First-principles data

The (10-11) surface of Co3Sb4O6F6 in R3 (ending in F (out of OF) over F, from the bulk band edges) was studied in r²SCAN+U, where its ionization energy equals 6.7 eV. The (001) surface of lanthanum(III) sulfate in No. 15 (top layer half a layer of O, then O, from the bulk band edges) was studied in r2SCAN, where its ionization energy equals 7.7 eV. Within r²SCAN+U, the (001) surface of CuFeO5P in No. 62 (top layer 2 O, then Fe, from the bulk band edges) is found to have an ionization energy of 6.4 eV. Within r²SCAN+U, the (100) surface of Ti6Ba2O13 in No. 12 (top layer O, then Ba, from the bulk band edges) is found to have an ionization energy of 3.9 eV.